Calculations on In<sub>4</sub>ZnCdO<sub>8</sub> [C2/m] with r²SCAN yield a cell length a of 11.01 Å, a cell length b of 6.446 Å and a cell length c of 6.335 Å. Calculations on Y6In2N [Fm-3m] with r²SCAN yield a cell length a of 9.715 Å.